Compound  Space group  Theory  Result
trigonal K3SrMg2Cl9  P-3m1  r²SCAN+rVV10 shifted to the HSE06 gap  refractive index extrapolated to infinite wavelength 1.62; electronic dielectric constant 2.63; optical constant n at 589 nm 1.64; Δn (long-wavelength limit) 0.010; refractive-index anisotropy at 589 nm 0.011; Abbe number (ν_d) 49
Cs2ZnZr2F12·6H2O  P21/c  DFT-r2SCAN  cesium electric field gradient (V_zz) 4.33 ×10²¹ V/m²; cesium electric field gradient (EFG) asymmetry parameter 0.86; magnitude of the Cs quadrupole coupling constant 0.359 MHz; max. NQR freq. (Cs) 0.071 MHz; zinc electric field gradient (V_zz) 1.33 ×10²¹ V/m²; zinc electric field gradient (EFG) asymmetry parameter 0.95